Computed values

Formula, Symmetry, Case, Functional, Ionization potential (IP) [eV]
(10-12) Ni4Ta2O9 surface, "P-3c1, trigonal", -, r2SCAN+U, 6.75
YAlS3, Pnma, (121) surface, r2SCAN+rVV10, 6.23
(11-2) Tl2NiTiO6 surface, "P21/c, monoclinic", -, r2SCAN, 5.95
(001) CaNiCo2O6 surface, "Cmcm, orthorhombic", spin-unpolarized, r2SCAN+rVV10, 1.99
RbB2AsO6, Pna21, (010) surface, r2SCAN, 6.64
(100) Bi3S4Br surface, "C2/m, monoclinic", -, r2SCAN, 5.96
(001) CsGaSCl2 surface, "Pnma, orthorhombic", -, r2SCAN, 6.13
(310) Ti2PoO6 surface, "Pbcn, orthorhombic", -, r2SCAN, 6.78